Calculated properties

With PBE0-D3(BJ)//ωB97X-D3(BJ), we obtain for the gas-phase ion-pair formation e⁻ + SbH2(NMe2) → SbH2⁻ + NMe2⁺ + e⁻ (remark: not checked against measurements; a ground state's spin is unsure; the ion is taken intact, though it has a lower isomer) a thermodynamic threshold (T = 0 K) of 9.32 eV.
With B2GP-PLYP-D3(BJ)//ωB97X-D3(BJ), we obtain for the gas-phase dissociative ionization e⁻ + BF3(NHMe2) → BF3 + HNMe2⁺ + 2 e⁻ (remark: not checked against measurements) a thermodynamic threshold (T = 0 K) of 9.34 eV.